{"compound": "monoclinic Bi4Se2S3Te", "space_group": "#8", "method": "PET-OMat-S+D3(BJ) (machine-learned potential)", "volume per atom [Å³ per atom]": 27.8}
{"compound": "monoclinic Cd5HgSe3Te3", "space_group": "#8", "system": "(010) facet, slab thickness = 13.4 Å", "method": "PET-OMat-S+D3(BJ) (machine-learned potential)", "surface energy γ [J m⁻²]": 0.37}
{"compound": "Pt", "space_group": "Fm-3m", "system": "(001) surface, 17.6 Å film", "experiment": "Pt (Fm-3m): work function 5.4 eV", "method": "DFT (PBE)", "work function φ [eV]": 5.48}
{"compound": "Cu3Pt", "space_group": "Pm-3m", "system": "(111) surface, 8.5 Å film", "method": "DFT (PBEsol)", "surface energy γ [J m⁻²]": 1.74}
{"compound": "monoclinic Fe2Ni2AuCu", "space_group": "#6", "method": "DFT (PBE)", "lattice parameter a [Å]": 4.467, "unit cell dimension b [Å]": 2.659, "lattice parameter c [Å]": 6.427, "β (conventional cell) [°]": 91.14}
{"compound": "In2AsSb", "space_group": "P3m1", "system": "(11-20) surface, 8.9 Å film", "method": "r2SCAN meta-GGA", "surface energy γ [J m⁻²]": 0.39}
{"compound": "rutile-type ZrO2", "system": "(001) facet, slab thickness = 9.7 Å", "method": "DFT (PBEsol)", "ionization potential [eV]": 6.05}
{"compound": "triclinic NbMoWS6", "space_group": "#1", "method": "PBE+D3(BJ)", "theoretical density [g/cc]": 5.978, "nearest-neighbor distance averaged over all atoms [Å]": 2.409, "lattice parameter a [Å]": 5.561, "unit cell dimension b [Å]": 5.562, "lattice parameter c [Å]": 6.145, "average distance from W to its 6 nearest neighbors [Å]": 2.405}
{"compound": "Ga4TeSe3", "space_group": "Cm", "system": "sheet, 2 layers", "method": "r2SCAN+D3(BJ)", "nearest-neighbor distance averaged over all atoms [Å]": 2.467, "vertical height h between the lowest and highest atoms [Å]": 13.10, "average layer-to-layer distance [Å]": 7.994}
{"compound": "orthorhombic NaSn2", "space_group": "#69", "method": "DFT-LDA", "electronic density of states near the Fermi level (within about 0.2 eV) [states/eV per atom]": 0.426, "mean Fermi velocity ⟨vF⟩ [10⁵ m/s]": 9.255}
{"compound": "orthorhombic TiAl2", "space_group": "#65", "system": "(010) facet, slab thickness = 6.0 Å", "method": "DFT (PBE)", "electronic density of states near the Fermi level (within about 0.2 eV) [states/eV per atom]": 0.422}
{"compound": "FeSi-type PtGa", "method": "DFT-LDA", "electronic density of states near the Fermi level (within about 0.2 eV) [states/eV per atom]": 0.222}
{"compound": "body-centered cubic Li", "method": "WC", "electronic density of states near the Fermi level (within about 0.4 eV) [states/eV per atom]": 0.476}
{"compound": "tetragonal BaCaHfZrO6", "space_group": "#82", "method": "MACE-MPA-0 (machine-learned potential)", "E_form [eV/atom]": -3.42}
{"compound": "As2Te3", "system": "point defect Si_As (6-fold site) in a sheet, 1 of 12 replaced", "method": "PBE+rVV10L", "calculated energy gap between occupied and unoccupied states [eV]": 0.000}
{"compound": "monoclinic ZrGeO4", "space_group": "#14", "method": "GW (G0W0@PBE)", "calculated energy band gap [eV]": 4.55}